DFT results

Formula  Symmetry  Case  Functional  Remark  Result
Ge4 Si3  Cm, No. 8  C_Ge (site 6 of 8), 1 of 24 replaced  DFT-LDA  doubtful: it includes the strain energy of another functional's geometry  substitutional energy 1.81 eV
Rh2Co  P-3m1  (10-10) surface, 4.6 Å film  r²SCAN+rVV10  -  total magnetic moment per atom 1.37 Bohr magnetons per atom